Computed values

GW (G0W0@r2SCAN) gives rhombohedral Ca3SiO5 (space group R3m) a calculated energy band gap of 5.7 eV.
r2SCAN predicts that Zr2Mo4C3As3 (space group C2/c, #15) has a calculated energy band gap of 0.0 eV.